Calculated properties

Pd6SiSb2 (space group P-62m)
functional: r²SCAN
net magnetization: 0.0 μ_B/atom

gallium nitride (space group Fm-3c, cubic)
functional: r²SCAN
net magnetization: 0.0 μ_B/atom

magnesium titanium ruthenium silicide (MgTiRuSi) (space group F-43m, cubic)
functional: r²SCAN
net magnetization: 0.0 μ_B/atom

CdIn2GeN4 (space group I-42m, tetragonal)
functional: r²SCAN
net magnetization: 0.0 μ_B/atom

titanium cobalt nickel hydride (TiCoNi2H) (space group P4/mmm, tetragonal)
functional: r²SCAN
net magnetization: 0.0 μ_B/atom

Cd2ZnGaSi2As5S (space group P1, triclinic)
functional: HSEsol
net magnetization: 0.0 μ_B/atom

gallium tin antimonide (GaSn3Sb4) (space group Pm-3m, cubic)
functional: r²SCAN
net magnetization: 0.0 μ_B/atom

magnesium orthostannate (space group Cmmm, orthorhombic)
functional: r2SCAN+rVV10
net magnetization: 0.0 μ_B/atom

scandium indium nitride (Sc2InN) (space group P6_3/mmc, hexagonal)
functional: r²SCAN
net magnetization: 0.0 μ_B/atom

potassium molybdenum arsenide (KMoAs) (space group P6_3/m, hexagonal)
functional: r²SCAN
net magnetization: 0.0 μ_B/atom

LaYMgSiO6 (space group P2_1, monoclinic)
functional: HSE
net magnetization: 0.0 μ_B/atom

2H-copper aluminum oxide (space group P6_3/mmc, hexagonal)
functional: r²SCAN
net magnetization: 0.0 μ_B/atom